Task: estimate the WC result for a (010) film of PdIn2 (about 7 Å thick ({100} on the underlying tetragonal axes)).
Answer: electron work function 4.24 eV